Computed values

With BEEF-vdW, we obtain for thallium strontium bromide (TlSrBr$_3$) in #161 a frequency of the highest optical mode at Γ in the computed cell of 135.3 cm^-1. With r2SCAN, we obtain for mercury magnesium telluride (HgMg$_3$Te$_4$) in #215 a frequency of the highest optical mode at Γ in the computed cell of 266.0 cm^-1. Calculations on PtPd$_3$Mn$_4$ intermetallic in #139 (-3.6% uniaxial deformation along [100]) with SevenNet-0 (machine-learned potential) yield a frequency of the highest optical mode at Γ in the computed cell of 228.1 cm^-1, a strain energy of 4.533 meV/atom and a uniaxial stress σ (positive in tension) of -3.028 GPa. Calculations on Tl2PbCl4 in C2/m with SevenNet-0 (machine-learned potential) (remark: doubtful: it relaxed to a cell whose proportions differ from the given one's by over 8%) yield a frequency of the highest optical mode at Γ in the computed cell of 191.7 cm^-1. Calculations on lanthanum lutetium scandium oxide (La$_4$Lu$_3$ScO$_{12}$) in #2 with PBEsol yield a frequency of the highest optical mode at Γ in the computed cell of 638.0 cm^-1 and a mixing energy relative to LaLuO$_3$ and LaScO$_3$ in the Pnma structure of 5.703 meV/atom. Calculations on CsHSe in P21/m with r2SCAN yield a frequency of the highest optical mode at Γ in the computed cell of 2371 cm^-1. Calculations on MgGeN$_2$ in #166 with r2SCAN yield a frequency of the highest optical mode at Γ in the computed cell of 699.8 cm^-1. Calculations on cadmium mercury telluride (CdHgTe$_2$) in #115 with r2SCAN yield a frequency of the highest optical mode at Γ in the computed cell of 143.6 cm^-1 and a mixing energy relative to CdTe and HgTe in the F$\bar{4}$3m structure of 5.049 meV/atom.